Calculated properties

Formula; Case; Functional; Remark; Result
β-Si3N4(0001) with 6.0 F and 6.0 NH per nm²; recoil ejection of H from the surface, kick 50° from the outward normal at a random open azimuth to the H atom, which has 1 H-N bond to the surface and lies 0.45 Å below the highest atom, 1.50 nm² cell at 0 K, one trajectory after a recoil of 7.674 eV; r2SCAN molecular dynamics; -; "peak pull-back force F_max(H) 5.31 eV/Å; upward shift of the hydrogen atom where the force is largest 0.38 angstrom; emission angle with respect to the normal at the moment the hydrogen escapes the surface 52 °; kinetic energy of H parallel to the surface at the moment of escape 0.93 eV; E_kin of the slab at the instant the ejected H clears the surface 0.54 eV; max atomic displacement (slab atoms, at the time of H escape) 0.24 angstrom"
low-cristobalite SiO₂(101) carrying 4.9 single (Q³) SiOH groups per 100 Å²; "reaction Zr-O-H* + SiH3(NiPr2) → Zr-O-SiH3* + HNiPr2 (next cycle's ligand exchange; following O-H* + ZrCl4 → O-ZrCl3* + HCl and then O-ZrCl3* + H2O → O-ZrCl2(OH)* + HCl and then O-ZrCl2(OH)* + H2O → O-ZrCl(OH)2* + HCl and then O-ZrCl(OH)2* + H2O → O-Zr(OH)3* + HCl; the grafted Zr is bonded to one O and one OH of the surface), 1.63 nm² cell"; HSE06-D3(BJ)//r2SCAN+rVV10 with a ωB97M-V cluster correction; "not checked against measurements; the by-product is still bonded"; "energy of reaction with all products still adsorbed, relative to the isolated reactants -1.46 eV; desorption energy of the gaseous byproduct 0.64 eV"
solid Fe(C14H14O2) (C14H14O2 has SMILES c1cc2[c-](c1)COCc1ccc[c-]1COC2); molecular crystal, space group P21/c, 8 formula units per primitive cell; rev-vdW-DF2; -; "density ρ 1.706 g/cm3; unit cell dimension along the unique axis 11.841 angstrom"
reaction Ru(tmm)(CO)3(g) + Al(CH3)3(g) → RuAl(s) + 2 CH3CCH(g) + 3 CO(g) + 3/2 H2(g) + CH4(g); tmm: trimethylenemethane; RPBE//rev-vdW-DF2; this method missed its lab check, putting depositions too far uphill; "E_elec(products) − E_elec(reactants) 3.92 eV; ΔrG at 200 °C, pi = 1 bar for every gas -0.10 eV; ΔrG at 300 °C, pi = 1 bar for every gas -0.84 eV; ΔrG at 400 °C, pi = 1 bar for every gas -1.56 eV"